DFT results

compound	space group	system	theory	result	measured
aluminum fluoride	Fd-3m, #227	no spin	r²SCAN	calculated least direct gap 9.48 eV	AlF3 (R-3c): band gap = 11.0 eV (approximate value)
K2CoI4	P-42_1c, #114	-	r²SCAN	formation energy -1.10 eV per atom	-
Ni9As	P4/m	-	PBE	net magnetic moment 0.36 μB per atom	-
LiZnGaP2	P-4m2	-	HSE06	calculated least direct gap 1.69 eV	-
MoCl3	P63/mcm	-	r²SCAN+rVV10	largest atomic moment 1.82 μB; magnetisation 0.00 T; lead of parallel spins over the best other order -146.3 meV per magnetic atom	-
CuMnO4	Cmcm, #63	-	r²SCAN	formation energy -1.16 eV per atom	-
ScTiNb2CN3	P3m1, #156	-	r²SCAN	density 6.53 g/cm³; energy above competing phases 12 meV/atom; cohesive energy 7.02 eV/atom; states at Fermi level 0.04 per eV per atom	-
uranium monoxide	P6_3/mmc, #194	-	r²SCAN	net magnetic moment 0.00 μB per atom	-